{"formula": "wurtzite GaN", "sg": "P63mc, no. 186", "case": "K interstitial (K_i)", "xc": "DD-RSH-CAM", "dNN(K–N) at q = +1 [Å]": 2.23}
{"formula": "oxygen vacancy in TiN(001)/a-HfO2/TiN(001) stack (+5.2 O/nm²)", "case": "8.0 Å from the electrode's outer plane at interface 2, in the amorphous HfO2, at a site bonded to 4 Hf, 8.6×10¹³ per cm²", "xc": "DFT-HSE06", "remark": "one site in one model; only metastable here", "defect charge state in electronic equilibrium with the electrode [e]": 2, "number of electrons transferred from the defect to the electrode (Bader)": 0.70, "shortest cross-vacancy Hf-Hf distance [Å]": 3.46}
{"formula": "InGaZnO4 in the amorphous state", "case": "O atom (neighbours Ga at 1.85 Å (which has 3 O), Zn at 2.01 Å (4 O), Zn at 2.04 Å (4 O), Zn at 2.12 Å (5 O); 3.21 Å from the defect) at an O vacancy (charge +1; the missing O was bonded to 2 In, 1 Ga and 1 Zn; nearest metals Ga at 1.7 Å, In at 2.4 Å, Zn at 2.6 Å, In at 2.8 Å and Zn at 3.2 Å)", "xc": "HSE06 on r2SCAN geometries", "remark": "a learned potential made the glass; this form is never the stable one in HSE06", "s-orbital spin population in the atom's PAW sphere [electrons]": 0.006, "np↑ − np↓ within the atomic PAW sphere [electrons]": 0.043}
{"formula": "a-InGaO (In:Ga = 1:2)", "case": "O atom (bonded to 3 Ga; 3.81 Å from the defect) (the lower in coupling of 2 such) at an O vacancy holding two H (charge 0; as two H on metals; the missing O was bonded to 4 Ga; nearest metals Ga at 1.6 Å, Ga at 2.1 Å, Ga at 2.3 Å, Ga at 2.3 Å and Ga at 3.2 Å)", "xc": "DFT-r2SCAN", "remark": "such values missed their lab check; a learned potential made the glass", "oxygen-17 quadrupolar coupling C_Q [MHz]": 5.45, "asymmetry parameter of the nuclear quadrupole interaction": 0.67}
{"formula": "decomposition of adsorbed Mo(NH)F to adsorbed MoF and NH over the Mo/N-terminated (001) surface of β-Mo2N", "xc": "rev-vdW-DF2", "remark": "the barrier may be far too high, as the path may not begin at the reactant's lowest pose", "stretched Mo-N bond length in the TS geometry (bond breaking) [Å]": 2.77, "ν‡ (magnitude of the imaginary frequency, fixed slab) [cm-1]": 300, "net atomic Bader charges summed over the adsorbate in the transition state [e]": -0.74, "ZPE correction to the forward barrier [eV]": -0.04}
{"formula": "atomic Ir adsorbed on Al/Ir-terminated IrAl(110)", "xc": "optB88-vdW//rev-vdW-DF2", "remark": "the same calculation in rev-vdW-DF2 missed its lab check", "formation energy referenced to solid Ir [eV]": 1.55}
{"formula": "Lu1 Pt2 Si2", "sg": "I4/mmm, no. 139", "xc": "r2SCAN+SOC", "remark": "not checked against measurements; the lattice has imaginary phonons at 295 K in one or more functionals", "combined area of the spin-up and spin-down Fermi surfaces [Å⁻²]": 24.9, "⟨vF⟩ [×10⁵ m/s]": 5.90, "DOS at EF [states/(eV atom)]": 0.494}
{"formula": "an isolated pair of neutral Ge and Hg atoms", "case": "lowest electronic state found", "xc": "scalar-relativistic r2SCAN", "energy gap between the two lowest electronic configurations found at 0.35 Å [eV]": 0.14, "energy gap between the two lowest electronic configurations found at 0.4 Å [eV]": 0.46, "energy gap between the two lowest electronic configurations found at 1 Å [eV]": 0.77, "energy gap between the two lowest electronic configurations found at 1.1 Å [eV]": 0.75, "energy gap between the two lowest electronic configurations found at 1.6 Å [eV]": 0.99, "energy gap between the two lowest electronic configurations found at 2.4 Å [eV]": 0.91}
{"formula": "bare TiN(100)", "case": "MoCl5 adsorbed on a full inhibitor layer of methanethiol (bound by MeSH → CH3S* + ½ H2; 6.2 per nm²), 1.78 nm² cell", "xc": "transition-state theory on r2SCAN+rVV10", "remark": "not checked against measurements; it binds more strongly between the inhibitors; its electronic state is in doubt; the adsorbed precursor is ionized, so this holds only at about one per cell; with estimated vibrations", "Arrhenius activation energy for molecular desorption (400 °C) [eV]": 1.42, "base-10 logarithm of the Arrhenius A factor for non-dissociative desorption in s⁻¹ at 400 °C": 16.8, "common logarithm of k_des in s⁻¹ for the molecularly adsorbed species leaving intact at 250 °C": 3.1, "common logarithm of k_des in s⁻¹ for the molecularly adsorbed species leaving intact at 400 °C": 6.2, "common logarithm of k_des in s⁻¹ for the molecularly adsorbed species leaving intact at 550 °C": 8.1}
{"formula": "polar orthorhombic (Pca21) HfO2 with Mg on 3.12% of the cation sites and compensating vacancies on 1.56% of the O sites", "case": "(111) film at -1% biaxial strain, one quasi-random Hf31MgO63 cell, lowest unconstrained path found for polarization reversal in 32 formula units", "xc": "r2SCAN+rVV10", "V/N_cation at the transition state [Å3]": 33.30, "calculated band gap (at the transition state) [eV]": 4.5}
{"formula": "Ca1 F2", "sg": "Fm-3m, no. 225", "case": "slip by 1/2[1-10] on the (111) plane, between atomic planes 1.57 Å apart", "xc": "PBEsol on r2SCAN geometries", "remark": "not checked against measurements", "γus (normal relaxation only) [mJ/m²]": 850}
{"formula": "bare (10-10) facet of AlN", "case": "etch step *AlCl2 + Cl2(g) → *AlCl2-Cl + Cl (on 1 Al and 1 N) (Cl2 splitting its Cl-Cl bond; once the site has reacted with 2 Cl2), 0.93 nm² cell", "xc": "rev-vdW-DF2//r2SCAN+rVV10", "remark": "not checked against measurements; a barrierless path may exist; a higher saddle may lie on the way; a lower path may exist; the saddle covers only a later part of the step", "activation barrier from the start of the path [eV]": 0.09, "energy of the transition state relative to the isolated reactants [eV]": -2.95}